tetragonal tungsten trioxide (001)/tetragonal zinc thiogallate (100) interface; r2SCAN+rVV10; work of separation: 0.16 J/m²; shortest distance across: 2.96 Å; interface dipole: 0.27 eV
film of tetragonal niobium phosphide (001) on zinc-blende aluminum antimonide (110); r2SCAN+rVV10 with HSE06 band edges (remark: this method failed a lab check: a barrier's change between two metals on one substrate); electron barrier: 1.10 eV; hole barrier: 0.46 eV
R-3c LaAlO3(01-12) on I4/mmm BaO2(001); r2SCAN+rVV10; shortest distance across: 2.42 Å
Fm-3m Ag(100) on P-3m1 ThCu2P2(0001); r2SCAN+rVV10; shortest distance across: 2.53 Å; interface dipole: -0.14 eV
cubic scandium arsenide (100)/monoclinic CaGa4O7 (110) interface; r2SCAN+rVV10 (remark: this method failed a lab check: work of separation); work of separation: 1.68 J/m²
hexagonal tungsten mononitride (0001)/orthorhombic strontium zinc oxide (001) interface; r2SCAN+rVV10 (remark: this method failed a lab check: work of separation); work of separation: 3.01 J/m²
Ag(Zr) alloy at 700 K; r2SCAN; free energy of segregation to grain boundaries: -0.146 eV; segregation energy at the deepest site: -0.243 eV; volume added per dissolved atom: 4.827 Å³
Pd(001) on CaO(001) (rock salt structure); r2SCAN+rVV10 with HSE06 band edges; electron barrier: 2.95 eV
amorphous SiO2/largely crystalline HfO2 stack with an Y–Rb oxide layer, 75% Y and 25% Rb; r2SCAN with HSE06's opening (remark: a learned potential made the glass); calculated slab gap: 4.774 eV
film of cubic cobalt monosilicide (100) on hexagonal cadmium sulfide (11-20); r2SCAN+rVV10 with HSE06 band edges (remark: this method failed a lab check: a barrier's change between two metals on one substrate); electron barrier: 0.30 eV; hole barrier: 1.89 eV
iron (110) on top of scandium phosphate (100); r2SCAN+rVV10; spacing: 1.83 Å
monolayer h-BN on Ag(111); r2SCAN+rVV10; unrelaxed work of separation: 0.393 J/m²; spacing: 3.329 Å; work function of the contact: 4.526 eV; change of vacuum level on adding the sheet: -0.791 eV
cadmium telluride/Hg0.625Cd0.375S0.0625Te0.9375 heterojunction, coherently strained to (001)-oriented CdTe; HSE06 + SOC; electron barrier from the first layer into the second: -0.810 eV; hole barrier from the first layer into the second: -0.290 eV; calculated first layer's gap: 1.266 eV; calculated second layer's gap: 0.166 eV
dicobalt silicide on top of β-Ga2O3 (001); r2SCAN; interface energy: 1.33 J/m²
tetragonal Sr2ZnN2 (110)/rhombohedral KLaTe2 (10-14) interface; r2SCAN+rVV10; work of separation: 0.81 J/m²; shortest distance across: 2.44 Å; interface dipole: -1.44 eV
HfRh3 on ZnO(10-10); r2SCAN; interface energy: 0.69 J/m²
crystalline CdW on a-ZrO2; r2SCAN (remark: a learned potential made the glass); work function of the parted electrode: 3.974 eV; unrelaxed work of separation: 1.958 J/m²
tin (100) on top of potassium chloride (001); r2SCAN+rVV10 with HSE06 band edges; electron barrier: 3.21 eV
film of fcc platinum (110) on rhombohedral KTbS2 (10-14); r2SCAN+rVV10 with HSE06 band edges (remark: this method failed a lab check: a barrier's change between two metals on one substrate; 4f levels left out); electron barrier: 1.31 eV; hole barrier: 1.83 eV
cubic aluminum arsenide (110)/cubic cadmium sulfide (110) junction; r2SCAN+rVV10; valence offset (film less substrate): 0.80 eV
cubic aluminum arsenide (110)/tetragonal AlGaAs2 (100) [zincblende (110)] junction, fit 3; r2SCAN+rVV10 (remark: this method missed its lab check); valence offset (film less substrate): -0.25 eV; conduction offset (film less substrate): 0.05 eV
NiSi(100) film on Si(111) substrate, W on the Ni site at the interface, at a coverage of 1.3 × 10¹⁴ atoms cm⁻²; HSE06 (remark: the contact is strongly strained; an idealized interface; the same calculation in r2SCAN failed its lab check); segregation energy (from the interior of NiSi): -0.84 eV
ruthenium (0001) contact to 1L gallium telluride; r2SCAN+rVV10 with HSE06 band edges (remark: this method failed a lab check: a barrier's change between two contacts, against spectra); electron barrier: 0.755 eV; hole barrier: 1.368 eV
F-43m GaN(100) on Fm-3m PbPo(100); r2SCAN+rVV10 with HSE06 band edges; conduction offset (film less substrate): 0.93 eV